DFT results

## Ga<sub>6</sub>Rh<sub>5</sub>Mn (Immm, No. 71)
HSE06 hybrid DFT results
mean density of states in a window of roughly ±0.4 eV centred on E<sub>F</sub>: 0.191 states/eV per atom

## BaLiBiTe3 (P21/m)
r2SCAN meta-GGA results
effective mass of electrons: 0.24 m_0

## Al<sub>3</sub>W (I4/mmm, No. 139)
PET-OMat-S (machine-learned potential) results
remark: without LO-TO splitting
highest Γ-point phonon frequency: 371 1/cm

## PbZn3Se3Te (Pmm2)
r2SCANh results
computed bandgap energy: 1.82 eV

## HgFeCd<sub>2</sub>Te<sub>4</sub> (Pmm2, No. 25), [010] axis strained uniaxially by +2.25%
PBEsol+DMFT results
computed bandgap energy: 0.00 eV

## Al<sub>3</sub>Cu<sub>3</sub>Ru (R3m, No. 160), [11-20] axis strained uniaxially by +1%
r2SCAN meta-GGA results
lattice parameter a: 2.755 angstrom
c: 42.46 angstrom
mass per unit volume: 6.599 g/cm^3
mean nearest-neighbour (NN) spacing: 2.558 angstrom
smallest first-neighbour distance of ruthenium: 2.560 angstrom
first-shell Ru bond distance (max.): 2.789 angstrom

## Ca2NiAu3Ga4 (P-4m2), +1.2% biaxial strain in the (100) plane
HISS results
remark: doubtful
energy difference ΔE with respect to the unstrained lattice: 1.692 meV per atom

## CuPd<sub>8</sub> (I4/mmm, No. 139)
HSE06 hybrid DFT results
mean atomic volume: 14.6 Å³/atom

## Ir<sub>4</sub>V<sub>2</sub>Ti<sub>2</sub>ScY (C222, No. 21), -4.5% biaxial strain in (001), no Poisson relaxation
r2SCAN+SOC results
mean density of states in a window of roughly ±0.2 eV centred on E<sub>F</sub>: 0.596 states/eV per atom

## Mn2Rh3As (P-3m1), on the lattice of Mn2Rh3Sb
vdW-DF-C09 results
mean density of states in a window of roughly ±0.2 eV centred on E<sub>F</sub>: 0.622 states/eV per atom
spin polarization near the Fermi level: 11.95 %
maximum local spin moment: 3.783 Bohr magnetons

## Cu<sub>2</sub>Pd<sub>5</sub>Sb (I4/mmm, No. 139)
DFT (PBEsol) results
lattice parameter a: 4.035 angstrom
c: 14.11 angstrom
mass per unit volume: 11.29 g/cm^3
mean nearest-neighbour (NN) spacing: 2.626 angstrom

## Re3VS4Te4 (R3m)
r2SCAN meta-GGA results
mass per unit volume: 7.954 g/cm^3
mean nearest-neighbour (NN) spacing: 2.461 angstrom
lattice parameter a: 7.063 angstrom
c: 18.10 angstrom
average V-site bond length (6 nearest neighbors): 2.513 angstrom

## Ti<sub>2</sub>HfSiO<sub>8</sub> (Immm, No. 71)
r2SCAN meta-GGA results
mean atomic volume: 10.2 Å³/atom

## FeScSb (P6<sub>3</sub>mc, No. 186)
PBEsol+DMFT results
computed bandgap energy: 0.00 eV

## Zn<sub>4</sub>Sc<sub>3</sub>Si<sub>4</sub> (Immm, No. 71)
r2SCAN meta-GGA results
mean density of states in a window of roughly ±0.4 eV centred on E<sub>F</sub>: 0.432 states/eV per atom

## Al<sub>6</sub>Cu<sub>3</sub>Pt (P3m1, No. 156)
HSE06 hybrid DFT results
computed bandgap energy: 0.00 eV

## Ga<sub>4</sub>ZnLiCo<sub>6</sub> (I4/mmm, No. 139), under biaxial strain of +0.5% in the (100) plane
SG4 results
mean density of states in a window of roughly ±0.4 eV centred on E<sub>F</sub>: 0.908 states/eV per atom

## Ga<sub>6</sub>S<sub>2</sub>Se<sub>2</sub>Te<sub>5</sub> (C2/m, No. 12)
rev-vdW-DF2 results
mean density of states in a window of roughly ±0.4 eV centred on E<sub>F</sub>: 0.219 states/eV per atom

## Co2PtAl4 (C2/m), R-3m order with 100% unlike pairs
BEEF-vdW results
mean density of states in a window of roughly ±0.4 eV centred on E<sub>F</sub>: 0.414 states/eV per atom

## RhSr<sub>3</sub>C<sub>3</sub>P<sub>2</sub>N (Pm, No. 6)
DFT (PBEsol) results
formation energy: -0.32 eV per atom

## Al<sub>4</sub>GeO<sub>4</sub> (Cmc2<sub>1</sub>, No. 36)
r2SCANh results
strong-absorption onset (α = 10 μm⁻¹): 4.604 eV
optical reflectance for 589 nm light: 11.57 %
589 nm refractive index: 2.031
Im(ñ) at 589 nm: 0.000
193 nm refractive index: 1.911
Im(ñ) at 193 nm: 1.615

## ScGe<sub>2</sub>SbTe<sub>5</sub> (P3m1, No. 156), under biaxial strain of +1% in the (0001) plane
GW (G₀W₀@r2SCAN) results
computed bandgap energy: 0.61 eV

## Mo<sub>4</sub>CrNb (Cmmm, No. 65)
HSE06 hybrid DFT results
formation energy: 0.19 eV per atom

## Ir2AlGa (Fm-3m)
TM results
mean atomic volume: 13.5 Å³/atom